Cl6CsGeSb (No. 149) by AM05 -> calculated band gap 3.04 eV